MoMn4C2 (C2/c); r²SCAN; formation energy 0.00 eV per atom